GeBi2Te4, 2D sheet, uniaxial strain of -1% in the sheet plane, transverse to the shortest primitive vector by PET-OMAD-S (machine-learned potential) → energy relative to the unstrained cell 0.394 meV/atom, uniaxial stress, positive in tension -0.542 N/m
cobalt monoselenide (P6_3/mmc), +1.5% strain along the [0001] axis, no transverse cell relaxation by CHGNet 0.3.0 (machine-learned potential) (remark: doubtful: it relaxed to a cell whose proportions differ from the given one's by over 8%) → energy relative to the unstrained cell 1.943 meV/atom, uniaxial stress, positive in tension 1.842 GPa
ordered Ba0.5Sr0.5TiO3 (P4/mmm), uniaxially strained by -1.2% along [100] by rigid-ion Morse (force field) → energy relative to the unstrained cell 1.402 meV/atom, uniaxial stress, positive in tension -3.040 GPa
Cu2ZnSnSe4 (I-42m), +0.5% biaxial strain in the (100) plane by HSEsol (remark: doubtful: it includes the strain energy of another functional's geometry) → energy relative to the unstrained cell 2.185 meV/atom